Computed values

Formula	Symmetry	Method	Theoretical density [g/cm³]	ΔE vs. competing phases [meV/atom]	Atomisation energy per atom [eV atom⁻¹]
monoclinic MgBe₂Se₃	Cc, #9	r²SCAN	3.88	49	3.89